Platinum replacing iron (Pt_Fe) in tetragonal Be12Fe (I4/mmm) (1-in-4 replacement) was studied in DFT-PBEsol, where its lattice parameter along the a axis equals 7.140 Å, its lattice parameter c equals 4.078 Å, its average bond length at the dopant site (20 nearest neighbors) equals 2.640 Å and its relative change in mean atomic volume equals 1.320 %. Within DFT (LDA), a neutral zinc vacancy (V_Zn) in tetragonal YSc2Zn (P4/mmm) (relative to the pure elements, supercell of 32 atoms) (remark: doubtful: it includes the strain energy of another functional's geometry) is found to have a ΔEf of 1.81 eV. The (010) surface of orthorhombic AgSn2Se3 (Immm) (slab thickness = 11.4 Å) was studied in DFT (r2SCAN), where its surface energy γ equals 0.20 J/m^2. tetragonal ScFeSi (I4/mmm) was studied in hybrid DFT (HSE06) (remark: doubtful: it includes the strain energy of another functional's geometry), where its formation enthalpy equals -0.31 eV per atom. Within hybrid DFT (HSE06), tetragonal Ir3Cu (P4/mmm) is found to have an elastic modulus C33 of 363.0 GPa, an elastic modulus C44 of 188.1 GPa and a νH of 0.264. trigonal W3SnS7Se (P3m1) was studied in r²SCAN+rVV10, where its lattice parameter along the a axis equals 3.286 Å and its lattice parameter c equals 24.96 Å. TaW6 (I4/mmm) was studied in EAM (force field), where its elastic modulus C44 equals 148.5 GPa, its νH equals 0.289, its longitudinal sound speed in the polycrystalline material equals 5.023 km/s, its polycrystalline shear wave velocity equals 2.735 km/s and its Debye temperature ΘD from the average sound velocity equals 359.8 K. The (10-10) surface of LaPd2Ga (P63/mmc) (11.4 Å film) was studied in DFT-PBEsol, where its surface energy γ equals 1.53 J/m^2.